## La3 N6 Ni2 (I4/mmm), at 3 GPa
r²SCAN results
volume: 13 Å³ per atom

## Mn1 Pt1 Ti1 Zn1 (I-4m2)
LDA results
net moment: 0.0 μB per atom